At the HSE12 level, Y6SiC2I6 (C2/m) shows a calculated E$_{gap}$ of 1.22 eV. At the AM05 level, rhombohedral Bi$_2$SbS (R-3m) (remark: doubtful) shows a density of states within about 0.2 eV of the Fermi energy of 0.583 states/eV per atom and an average Fermi velocity of 8.663 10⁵ m/s. At the DFT-LDA level, tetragonal BaLuTe$_2$F (P4/mmm) shows an isotropic shear modulus μ (Hill approximation) of 32.67 GPa, an E$_{VRH}$ of 82.48 GPa, a C$_{11}$ of 122.4 GPa, a C$_{12}$ of 26.77 GPa and a C$_{13}$ of 15.91 GPa. According to GGA-PBEsol, trigonal ordered Ba$_{1.5}$Sr$_{0.5}$RhO$_4$ (P-3m1) has an enthalpy of formation of -1.78 eV per atom. According to rev-vdW-DF2, HfRuBr6 (P-31m) has a bulk modulus of 14 GPa. At the GGA-PBEsol level, CaCo3V4O12 (Im-3) (remark: doubtful) shows a density of states within about 0.4 eV of the Fermi energy of 0.841 states/eV per atom and a DOS spin polarization near E$_F$ of -26.38 %. At the HSE level, half-Heusler TiPtGe (F-43m) (+3.6% shear strain between [001] and [110]) (remark: doubtful: the result may have an error that comes from the set-up or the analysis) shows a CBM effective mass of 1.99 m_0. According to PET-OMat-S (machine-learned potential), rhombohedral Nb$_2$Ta$_5$ (R-3m) has an isotropic shear modulus μ (Hill approximation) of 25.86 GPa, an E$_{VRH}$ of 74.07 GPa, a C$_{11}$ of 213.8 GPa, a C$_{12}$ of 162.2 GPa, a C$_{13}$ of 166.9 GPa and a C$_{33}$ of 211.0 GPa. According to PBEsol+SOC, tetragonal MgTaPd$_6$ (P4/mmm) has a density of states within about 0.2 eV of the Fermi energy of 0.485 states/eV per atom. According to SevenNet-l3i5 (machine-learned potential), tetragonal Ti$_4$AuAl$_3$ (P4/mmm) (remark: without LO-TO splitting) has a highest phonon wavenumber at q = 0 (without LO–TO splitting) of 325 cm-1. According to HSE06+D3, CH4N2O (Pnma) has a calculated E$_{gap}$ of 6.91 eV. At the HSE06+D3 level, Al6Se5S (P3m1) (at 1.5 GPa) shows a calculated direct gap E$_g$,dir of 3.140 eV and a reciprocal of the direction-averaged inverse hole effective mass of 0.446 m_0. At the GGA-PBEsol level, tetragonal CaRuC (P4/nmm) shows a frequency of the lowest Γ-point optical mode (negative values denote imaginary frequencies) of 89.94 cm-1. At the r²SCAN level, monoclinic Cu$_9$Zn$_2$ (C2/m) shows an a of 13.01 Å, a b of 3.613 Å, a length of lattice vector c of 5.715 Å, a density of 9.002 g/cm^3, an average distance from each atom to its closest neighbor of 2.534 Å and an angle between the a and c axes of the conventional cell of 105.2 degrees. At the GGA-PBEsol level, monoclinic Fe$_3$Mn$_2$Pt$_4$Ni$_3$ (P2/m) (remark: doubtful) shows an a of 5.202 Å, a b of 3.725 Å, a length of lattice vector c of 8.246 Å, a density of 13.49 g/cm^3, an average distance from each atom to its closest neighbor of 2.552 Å and an angle between the a and c axes of the conventional cell of 108.1 degrees. At the HSE level, orthorhombic Hf$_3$Zr$_2$MnGaSb$_2$ (Amm2) (spins ferromagnetic) shows an enthalpy of formation of -0.53 eV per atom.